Computed values

tetragonal GaAl4Sb5(100) slab [I-4m2], 8.7 Å slab / HSE03 / computed smallest valence-to-conduction band gap at the same k-point 1.389 eV; vs measured: Al0.8Ga0.2Sb (alloy, F-43m): band gap = 1.49 eV (300 K, cast ingot, p-type 8.6e17 to 2.8e18 cm-3, optical)
orthorhombic ScNbP(010) slab [Pnma], 5.3 Å slab / PET-OMAD-S (machine-learned potential) / surface energy σ 2.1 J m⁻²